Compound & experiment & Functional & Remark & Result \\
\hline
zirconia(110) (Fm-3m)/tellurium(10-10) (P3121) & - & r2SCAN+rVV10 with HSE06 band edges & - & valence band discontinuity ΔEv (positive if higher in the film) -2.46 eV; conduction band discontinuity ΔEc (positive if higher in the film) 2.12 eV \\
SiC2N4(100) (Pn-3m)/strontium polonide (100) (Fm-3m) & - & r2SCAN+rVV10 with HSE06 band edges & - & valence band discontinuity ΔEv (positive if higher in the film) -2.22 eV; conduction band discontinuity ΔEc (positive if higher in the film) 1.85 eV \\
InGaP2(112) (P-4m2) [zincblende (110)]/Ga2AsP(112) (P-4m2) [zincblende (110)], coincidence cell 2 & - & HSE06 hybrid DFT & not checked against measurements & valence band discontinuity ΔEv (positive if higher in the film) -0.15 eV; conduction band discontinuity ΔEc (positive if higher in the film) -0.12 eV \\
tantalum(V) nitride (001) (Cmcm)/K2HgO2(110) (I4/mmm) & - & r2SCAN+rVV10 with HSE06 band edges & - & valence band discontinuity ΔEv (positive if higher in the film) 1.83 eV; conduction band discontinuity ΔEc (positive if higher in the film) 0.78 eV \\
zinc selenide (100) (F-43m)/Sr3Sn2O7(100) (Cmcm) & - & r2SCAN+rVV10 with HSE06 band edges & - & valence band discontinuity ΔEv (positive if higher in the film) 1.84 eV; conduction band discontinuity ΔEc (positive if higher in the film) 0.05 eV \\
P21/c La2SiO5(10-1) on Pca21 HfO2(110) & - & r2SCAN+rVV10 with HSE06 band edges & - & valence band discontinuity ΔEv (positive if higher in the film) 0.26 eV; conduction band discontinuity ΔEc (positive if higher in the film) 0.46 eV \\
Pnma BaCO3(001) on F-43m BP(111)B & - & r2SCAN+rVV10 with HSE06 band edges & - & valence band discontinuity ΔEv (positive if higher in the film) -3.62 eV; conduction band discontinuity ΔEc (positive if higher in the film) 0.69 eV \\
Pca21 ZrO2(210) on P63mc GaN(11-20) & the interface of GaN with ZrO2: valence band offset 1 eV (GaN's edge is the higher, film, ZrO2 by atomic layer deposition, XPS), conduction band offset 1.2 eV (ZrO2's edge is the higher, film, ZrO2 by atomic layer deposition, XPS) & r2SCAN+rVV10 with HSE06 band edges & - & valence band discontinuity ΔEv (positive if higher in the film) -1.47 eV; conduction band discontinuity ΔEc (positive if higher in the film) 0.83 eV \\
La4Ti3O12(0001) (R-3)/tungsten diselenide (0001) (P63/mmc) & - & r2SCAN+rVV10 with HSE06 band edges & - & valence band discontinuity ΔEv (positive if higher in the film) -1.56 eV; conduction band discontinuity ΔEc (positive if higher in the film) 1.52 eV \\
thallium fluoride (001) (Pbcm)/lead fluoride (110) (Fm-3m) & - & r2SCAN+rVV10 with HSE06 band edges & - & valence band discontinuity ΔEv (positive if higher in the film) 0.63 eV \\
R-3c Cr2O3(0001) on P-3m1 MgAl2C2(0001) & - & r2SCAN+rVV10 with HSE06 band edges & - & valence band discontinuity ΔEv (positive if higher in the film) -2.93 eV; conduction band discontinuity ΔEc (positive if higher in the film) -0.91 eV \\
beryllium telluride (110) (F-43m)/magnesium silicon arsenide (110) (I-42d) & - & HSE06 hybrid DFT & this method missed its lab check & valence band discontinuity ΔEv (positive if higher in the film) 0.28 eV; conduction band discontinuity ΔEc (positive if higher in the film) 0.91 eV \\
gallium phosphide (110) (F-43m)/germanium(110) (Fd-3m) & the interface of Ge with GaP: valence band offset 0.8 eV (Ge's edge is the higher, photoemission) & r2SCAN+rVV10 with HSE06 band edges & - & valence band discontinuity ΔEv (positive if higher in the film) -1.11 eV \\
F-43m ZnSe(111)A on P-3m1 Ge2As2Te5(0001) & - & r2SCAN+rVV10 with HSE06 band edges & - & valence band discontinuity ΔEv (positive if higher in the film) -0.31 eV; conduction band discontinuity ΔEc (positive if higher in the film) 1.58 eV \\
RbDyS2(10-11) (R-3m)/tetraindium triselenide (100) (Pnnm) & - & r2SCAN+rVV10 with HSE06 band edges & 4f levels left out & valence band discontinuity ΔEv (positive if higher in the film) -1.20 eV; conduction band discontinuity ΔEc (positive if higher in the film) 1.32 eV \\
Fdd2 Ag2O3(010) on I41/amd In2S3(001) & - & r2SCAN+rVV10 with HSE06 band edges & - & valence band discontinuity ΔEv (positive if higher in the film) -0.49 eV; conduction band discontinuity ΔEc (positive if higher in the film) -0.72 eV \\